{"compound": "Li4Ni3Ti3O7(TeO6)(TeO3)", "space_group": "Cm", "system": "(001) surface", "method": "r2SCAN meta-GGA", "remark": "may be polar", "specific surface energy [J m-2]": 0.86}
{"compound": "Sc4Bi3Te", "space_group": "#65", "method": "r2SCAN meta-GGA", "mass density [g/cc]": 7.26, "energy relative to competing phases [meV/atom]": 17, "cohesion energy [eV atom⁻¹]": 4.12, "density of states at the Fermi energy [per eV per atom]": 0.32}